DFT results

Crystal & Space group & Functional & Result \\
\hline
HfTiMoZn & F$\bar{4}$3m, No. 216 & GGA-PBEsol & mean atomic volume 16.4 Å3/atom \\
ordered Cs$_{0.5}$Rb$_{0.5}$LiHgTe$_{2}$ & Cmm2, No. 35 & HSE06 & computed energy gap 2.37 eV \\